HSE06 on r²SCAN geometries gives an O atom (bonded to 1 In and 2 Ga; 4.00 Å from the defect) at interstitial H (charge -1; as H on metal; nearest metals In at 1.9 Å, In at 2.0 Å, In at 3.2 Å, In at 3.4 Å and In at 3.5 Å) in amorphous ternary oxide containing indium and gallium in a mole ratio of 3 to 1 (remark: such values missed their lab check; a learned potential made the glass; usually not the lowest form at this charge) a quadrupole coupling C_Q of ¹⁷O of 6.04 MHz.
r²SCAN+rVV10//rev-vdW-DF2 gives the reaction cyclo[C(C(C)(CH2))CCC(CH2)CHCH]* → cyclo[C(CC)CCC(CH2)CHCH]* + CH2* on Ru(10-15) (remark: not checked against measurements) a reaction energy (each species adsorbed separately) of 0.23 eV.